DFT results

Within PBEsol, zinc-blende AlP (space group F-43m) is found to have a cell volume per atom of 20.4 A^3/atom.
Within PET-OMat-S (machine-learned potential), Cu3HgMgS5 (space group R3m) is found to have a cell volume per atom of 20.2 A^3/atom.